First-principles data

ordered RaZr0.5Ti0.5O3 (Fm-3m, no. 225)
functional: PBE0
remark: doubtful: it includes the strain energy of another functional's geometry
mixing energy relative to RaTiO3 and RaZrO3 in the Pm-3m structure: -7.207 meV per atom